DFT results

formula; case; functional; remark; segregation energy from the energetically most favorable site in bulk copper (negative if exothermic) [eV]
B migration along the Σ5 (310)[001] symmetric tilt grain boundary in fcc Cu; -; PBEsol; the same calculation in r2SCAN missed its lab check; -1.72
Al diffusion along the coincidence interface of Cu(111) with Al-terminated α-Al2O3(0001); 13:4 lattice match, 13.9° rotation, strains of -4.2% and -4.2% in Al2O3; r2SCAN; "this method missed its lab check; an idealized interface; the cell's two interfaces act on each other across the thin layer"; -2.08
Mg diffusion along the Cu(111)/Si-terminated 3C-SiC(111) coincidence interface; 13:9 lattice match, 13.9° rotation, strains of -1.4% and -1.4% in SiC; PBEsol; "the same calculation in r2SCAN missed its lab check; an idealized interface"; -0.22
diffusion of N along the coincidence interface between Cu(111) and Ti-terminated TiN(111); 4:3 lattice match, 30° rotation, strains of -2.4% and -2.4% in TiN; PBEsol; "the same calculation in r2SCAN missed its lab check; an idealized interface"; -3.01